First-principles data

1. Zn$_{2}$TeSe [R3m, No. 160], bands: hse06, direction: fastest, kelvin: 300, field: 100, length: 50: ensemble Monte Carlo (on r2SCAN's valleys corrected by HSE06) mean velocity of electrons over their first 50 nm at 100 kV/cm 3.27 10⁷ cm/s, electron mobility along the field by Monte Carlo 960 cm²/(V s)
2. cotunnite HfO$_{2}$ [Pnma, No. 62], bands: hse06, direction: fastest, kelvin: 300, field: 100, length: 50: ensemble Monte Carlo (on r2SCAN's valleys corrected by HSE06) mean velocity of electrons over their first 50 nm at 100 kV/cm 0.52 10⁷ cm/s, electron mobility along the field by Monte Carlo 75 cm²/(V s)